First-principles data

DFT (LDA) predicts that a Ge-for-Ga substitution in ordered In0.75Ga0.25As (Amm2, no. 38) (1 in 4) (remark: doubtful: it includes the strain energy of another functional's geometry) has a substitution energy of 1.02 eV. MACE-MPA-0 (machine-learned potential) predicts that an In-for-Mg substitution in ordered Mg0.5Zn0.5Se (I-42d, no. 122) (1 in 8) has a substitution energy of 1.75 eV. DFT-PBEsol predicts that an Au-for-Cu substitution (4-fold site) in Ca2MgCu3As4 (P-4m2, no. 115) (1 in 12) has a substitution energy of -0.27 eV. MACE-MPA-0 (machine-learned potential) predicts that a Pt-for-Ni substitution in PdCo2NiGe2 (P3m1, no. 156) (1 in 6) has a substitution energy of -0.08 eV. SevenNet-0 (machine-learned potential) predicts that N substituting for O in La9Al3O2 (P-3m1) (1 in 4) has a substitution energy of 2.73 eV. MS-PBEl gives Cl substituting for O (next to 2 In and 1 Ir) in IrInO4 (P21/c) (1 in 16) (remark: doubtful: it includes the strain energy of another functional's geometry) a substitution energy of 2.08 eV. DFT-r2SCAN gives Al substituting for Zn (8-fold site) in Sc5CoZn4 (P4/mmm) (1 in 16) a substitution energy of -0.16 eV. DFT-r2SCAN predicts that a Sc-for-Nb substitution in L10 NbIr (1 in 16) has a substitution energy of -0.37 eV. r2SCAN+D3(BJ) predicts that a Bi-for-S substitution (site 3 of 4) in HfZr2TaS8 (C2/m, no. 12) (1 in 16) has a substitution energy of 3.42 eV. DFT-HSE06 predicts that an In-for-Si substitution in cubic BaSi2 (1 in 16) (remark: doubtful) has a substitution energy of 0.39 eV. r2SCAN+SOC predicts that a S-for-N substitution (site 4 of 8) in Y3Sc5N8 (Cm, no. 8) (1 in 16) (remark: doubtful: it includes the strain energy of another functional's geometry) has a substitution energy of 0.66 eV. MACE-MPA-0 (machine-learned potential) predicts that a Cd-for-Pd substitution (site 4 of 4) in Sc3Pd7 (P-1, no. 2) (1 in 21) has a substitution energy of 0.58 eV. WC gives an In-for-Al substitution (next to 4 N) in Al5N4As (Cm, no. 8) (1 in 15) (remark: doubtful: it includes the strain energy of another functional's geometry) a substitution energy of 3.03 eV. vdW-DF-cx gives a Mg-for-Al substitution in AgAlSSe (I212121, no. 24) (1 in 8) (remark: doubtful: it includes the strain energy of another functional's geometry) a substitution energy of 0.63 eV. HSE06+D3(BJ) gives an As-for-Se substitution (site 1 of 5) in ordered NbMoS1.5Se2.5 (Cm, no. 8) (1 in 15) (remark: doubtful: it includes the strain energy of another functional's geometry) a substitution energy of 1.75 eV. r2SCAN+SOC predicts that a Mg-for-Ga substitution in Nb2GaC MAX phase (1 in 8) has a substitution energy of 1.01 eV. PET-OMAD-S (machine-learned potential) gives a Ga-for-Al substitution in NbCo3Al2 (P4/mmm, no. 123) (1 in 8) a substitution energy of 0.49 eV. DFT-HSE06 gives a Zn-for-Al substitution in MgY2Al (P4/mmm, no. 123) (1 in 8) a substitution energy of 0.42 eV. DFT (LDA) predicts that a C-for-N substitution (next to 4 Al) in Ga4Al3N3P4 (Cm, no. 8) (1 in 9) (remark: doubtful: it includes the strain energy of another functional's geometry) has a substitution energy of 2.84 eV. DFT-r2SCAN predicts that a Cd-for-In substitution in Cu2TlInS4 (I-4, no. 82) (1 in 4) has a substitution energy of 0.41 eV. DFT-r2SCAN gives a Se-for-As substitution in AgAsS (Pnma, no. 62) (1 in 8) (remark: doubtful) a substitution energy of 0.81 eV. rVV10 gives a Ga-for-Zn substitution in CdSnZnO3 (P21/m, no. 11) (1 in 4) a substitution energy of -0.54 eV. r2SCAN+D3(BJ) gives a Bi-for-Mg substitution in geikielite (MgTiO3) (1 in 8) (remark: doubtful: it includes the strain energy of another functional's geometry) a substitution energy of 6.40 eV. MS1 predicts that an Au-for-Sn substitution in Ti5Sn3 (P63/mcm, no. 193) (1 in 12) (remark: doubtful: it includes the strain energy of another functional's geometry) has a substitution energy of 0.08 eV.